r2SCAN meta-GGA gives a TaN contact to ZnO(000-1) an interface energy E_int of -2.04 J/m².

r2SCAN meta-GGA gives Fe3Si on Si(111), with segregated Ge an interface energy E_int of 0.70 J/m².

r2SCAN meta-GGA gives a Ca2In contact to GaN(0001) an interface energy E_int of 0.56 J/m².

r2SCAN meta-GGA gives PtIn2 on AlGaN2(10-10) an interface energy E_int of 1.87 J/m².

r2SCAN meta-GGA gives an YSn3 contact to ZnTe(110) an interface energy E_int of -0.14 J/m².

r2SCAN meta-GGA gives a MoN contact to GaSb(001) an interface energy E_int of 0.80 J/m².

r2SCAN meta-GGA predicts that an AuGa2 contact to 4H-SiC(0001) has an interface energy E_int of 1.45 J/m².

r2SCAN meta-GGA predicts that a NbN contact to Ga2AsP(110) has an interface energy E_int of 1.36 J/m².

r2SCAN meta-GGA gives FeNi3 on 4H-SiC(000-1) an interface energy E_int of 0.93 J/m².

r2SCAN meta-GGA predicts that a CrB2 contact to diamond(111) has an interface energy E_int of 4.01 J/m².

r2SCAN meta-GGA gives an Er3Si5 contact to InGaAs2(001) an interface energy E_int of 0.06 J/m².

r2SCAN meta-GGA gives a ZrGe contact to InAlAs2(001) an interface energy E_int of 0.37 J/m².

r2SCAN meta-GGA gives an AuGa2 contact to β-Ga2O3(001) an interface energy E_int of 1.09 J/m².

r2SCAN meta-GGA gives an Yb contact to BeTe(001) an interface energy E_int of -2.15 J/m².

r2SCAN meta-GGA gives a Ni contact to AlSb(001) an interface energy E_int of 0.25 J/m².

r2SCAN meta-GGA predicts that a ScCu2Ga contact to AlGaSb2(001) has an interface energy E_int of 0.02 J/m².

r2SCAN meta-GGA predicts that a Pt contact to AlGaN2(10-10) has an interface energy E_int of 1.23 J/m².

r2SCAN meta-GGA gives a ZrW2 contact to AlGaN2(10-10) an interface energy E_int of 1.04 J/m².

r2SCAN meta-GGA predicts that a Co2Si contact to Si(111), with interfacial Zr has an interface energy E_int of 0.12 J/m².

r2SCAN meta-GGA gives a Sn contact to InAlP2(001) an interface energy E_int of 0.44 J/m².

r2SCAN meta-GGA gives a TiCo3 contact to 4H-SiC(0001) an interface energy E_int of 1.11 J/m².

r2SCAN meta-GGA predicts that a CrSi contact to AlGaSb2(001) has an interface energy E_int of 1.38 J/m².

r2SCAN meta-GGA gives a ScPd2Ga contact to Ga2AsP(001) an interface energy E_int of 0.60 J/m².

r2SCAN meta-GGA gives a Fe3Pt contact to ZnO(0001) an interface energy E_int of 1.66 J/m².

r2SCAN meta-GGA predicts that a Ni contact to InP(001) has an interface energy E_int of -0.10 J/m².

r2SCAN meta-GGA gives a Ru2Si contact to Ga2AsP(110) an interface energy E_int of 0.15 J/m².

r2SCAN meta-GGA gives Zn on BeTe(001) an interface energy E_int of 0.31 J/m².

r2SCAN meta-GGA predicts that a V2C contact to InGaP2(001) has an interface energy E_int of 1.23 J/m².

r2SCAN meta-GGA predicts that an Y2In contact to β-Ga2O3(100) has an interface energy E_int of -5.30 J/m².

r2SCAN meta-GGA predicts that a ZrCo contact to ZnO(0001) has an interface energy E_int of -2.89 J/m².

r2SCAN meta-GGA gives a Nb contact to AlGaAs2(001) an interface energy E_int of 0.37 J/m².

r2SCAN meta-GGA predicts that an AuPb2 contact to β-Ga2O3(100) has an interface energy E_int of 1.04 J/m².